DFT results

ZnMgO2 in Pmc21, nitrogen in an interstitial position (N_i), chemically ordered alloy by r2SCAN with HSE06 band edges + a polaron self-interaction correction (remark: a lower state may be missing; a charge may not be stable; the host's gap may be too narrow) → trap level Et − Ev (2+/+) 0.65 eV, trap depth Ec − Et (2+/+) 3.21 eV
non-crystalline TiSi2O6, one NH3 molecule, at one cell's bottleneck, in a ring of 3 Ti, 6 Si and 9 O atoms, centred 2.25 Å from the nearest atom of the undisturbed glass, closest contact H to O 1.79 Å, at the transition state by r2SCAN+rVV10 (remark: a learned potential made the glass; bonds of the glass change; counted from a lower form of the glass; a lower path may be missing) → highest harmonic frequency of the guest (host atoms fixed) 3630 1/cm, 2nd highest guest harmonic frequency in the frozen-host approximation 3590 1/cm, 3rd highest harmonic frequency from the guest-only partial Hessian 3480 1/cm, 4th highest harmonic frequency of the guest (host atoms fixed) 1670 1/cm, 5th highest harmonic frequency of the guest (host atoms fixed) 1610 1/cm, 6th highest harmonic frequency of the guest (host atoms fixed) 1070 1/cm